Simulation summary

1. SbTaO<sub>4</sub> in Cmmm: PBE effective mass of electrons 0.43 m_0
2. WMoO6 in P21: r2SCAN (remark: doubtful) hole conductivity effective mass (directional harmonic mean) 1.659 m_0